Simulation summary

amorphous HfO2 surface bearing 6.7 OH groups per nm², reaction O-H* + GaMe3 → O-GaMe2* + CH4 (GaMe3 = trimethylgallium) at a full inhibitor layer of butanethiol (bound by BuSH + OH* → C4H9S* + H2O; 3.3 per nm²), less one molecule per cell,, cell footprint 1.19 nm², gas pressure set to 10 Pa by transition-state theory on r2SCAN+rVV10 (remark: not checked against measurements; one patch of a glass that a learned potential made; with estimated vibrations) → log10 k in s⁻¹ for the product desorption step at 250 °C 12.2, log10 of the fraction of impinging molecules that react at 250 °C -5.0